DFT results

Compound, Functional, Remark, log₁₀ of the rate coefficient in cm³ molecule⁻¹ s⁻¹ at 100 °C in the high-pressure limit, log₁₀ of the rate coefficient in cm³ molecule⁻¹ s⁻¹ at 200 °C in the high-pressure limit, log₁₀ of the rate coefficient in cm³ molecule⁻¹ s⁻¹ at 300 °C in the high-pressure limit, log₁₀ of the rate coefficient in cm³ molecule⁻¹ s⁻¹ at 400 °C in the high-pressure limit
bimolecular gas-phase insertion step SiHCl + SiCl(CH3)3 → CH3Si(CH3)2SiHCl2, transition-state theory with Eckart tunneling on PW6B95-D3(BJ)//ωB97X-D3(BJ), the same calculation in ωB97M-V missed its lab check on rates; may be far slower at low pressure, -15.9, -15.7, -15.5, -15.3